[rSCAN] CoRuSi₃WZr₃ (Pm): D(E) averaged from about 0.4 eV below to about 0.4 eV above E_F = 0.450 states/eV per atom
[r²SCAN] CSi₃ (P4̄m2), phosphorus replacing silicon (PSi) (next to 2 C), 1 in 24: D(E) averaged from about 0.4 eV below to about 0.4 eV above E_F = 0.090 states/eV per atom
[r2SCAN+D4] B2 PTh: D(E) averaged from about 0.4 eV below to about 0.4 eV above E_F = 0.652 states/eV per atom
[GGA-PBEsol] CFe₃Hg (Pm3̄m): D(E) averaged from about 0.4 eV below to about 0.4 eV above E_F = 1.043 states/eV per atom, spin polarization near E_F = -52.36 %, highest spin magnetic moment among all atomic sites = 2.253 μB
[GGA-PBE] MnScSi (P6̄2m), arsenic replacing silicon (AsSi) (next to 3 Mn and 6 Sc), 16.7% As: D(E) averaged from about 0.4 eV below to about 0.4 eV above E_F = 0.584 states/eV per atom, spin polarization near E_F = -25.62 %, net magnetic moment of the simulation cell (spin only) = 11.9 μB, highest spin magnetic moment among all atomic sites = 2.111 μB
[r2SCAN+rVV10] LiCaSn (P-6m2), Zn substituting for Li (3-fold site), 1 in 12 (remark: doubtful): D(E) averaged from about 0.4 eV below to about 0.4 eV above E_F = 0.300 states/eV per atom
[LDA] TiMoS2Te2 (P3m1), Sc substituting for Ti, 1 in 4: D(E) averaged from about 0.4 eV below to about 0.4 eV above E_F = 0.403 states/eV per atom
[r²SCAN] CN₃Zr₄ (Pmmm), neutral nitrogen-site vacancy (VN) (site 1 of 2), 32-atom cell: D(E) averaged from about 0.4 eV below to about 0.4 eV above E_F = 0.312 states/eV per atom
[LDA] HfTiSe4 (P-3m1), S substituting for Se (next to 3 Ti), 1 in 16 (remark: doubtful: the average over energy may be far from the value at the Fermi level itself, and can even change the other way): D(E) averaged from about 0.4 eV below to about 0.4 eV above E_F = 0.241 states/eV per atom
[GGA-PBE] AlCuO₆Sn₂ (R3), cadmium replacing aluminum (CdAl), 1 in 4: D(E) averaged from about 0.4 eV below to about 0.4 eV above E_F = 0.208 states/eV per atom
[GGA-PBEsol] C₂NbSi (P3m1), nitrogen replacing carbon (NC) (next to 3 Nb and 1 Si), 25% N: D(E) averaged from about 0.4 eV below to about 0.4 eV above E_F = 0.390 states/eV per atom
[LDA] AsFeNa (P4/nmm), neutral iron-site vacancy (VFe), 24-atom cell: D(E) averaged from about 0.4 eV below to about 0.4 eV above E_F = 0.596 states/eV per atom
[GGA-PBE] WMoAl10 (P312), neutral Mo-on-Al antisite (site 5 of 5), 36-atom cell: D(E) averaged from about 0.4 eV below to about 0.4 eV above E_F = 0.275 states/eV per atom
[GGA-PBEsol] CoNi2Al3 (P-3m1), neutral Ni-on-Al antisite (next to 2 Co and 6 Ni), 36-atom cell: D(E) averaged from about 0.4 eV below to about 0.4 eV above E_F = 0.632 states/eV per atom, spin polarization near E_F = -4.98 %, net magnetic moment of the simulation cell (spin only) = 1.824 μB, highest spin magnetic moment among all atomic sites = 0.312 μB
[GGA-PBEsol] Zr5Al2C3 (R-3m), Ta substituting for Zr (site 1 of 3), 6.67% Ta: D(E) averaged from about 0.4 eV below to about 0.4 eV above E_F = 0.346 states/eV per atom
[rSCAN] PdSeTe (P3m1): D(E) averaged from about 0.4 eV below to about 0.4 eV above E_F = 0.450 states/eV per atom